Computed values

compound	system	functional	result
SiHF2* ⟶ SiHF* + F* dissociation on the mixed Ru/Si-terminated (110) facet of RuSi (CsCl type)	-	RPBE//rev-vdW-DF2	activation barrier from the adsorbed reactant 1.24 eV
the transition state in the aqueous cleavage of the Ga-N bond of Ga(OH)2(H2O)-NHGa(OH)2(H2O) (a cluster model of GaN) by water	3 further explicit waters, in pure water, hydrolysis; at this point: Ga-N breaks	ωB97M-V/SMD//B3LYP-D4	Ga-N Wiberg bond order (bond to the leaving group) 0.13; intrinsic atomic orbital charge on the central Ga 1.35 e; intrinsic atomic orbital charge on the leaving N -0.99 e